Calculated properties

rhombohedral HfZr$_3$O (R$\bar{3}$m, No. 166), N$_{O}$, sublattice concentration 1/7 / r2SCAN meta-GGA / electronic density of states near the Fermi level (within about 0.4 eV): 0.748 states/eV per atom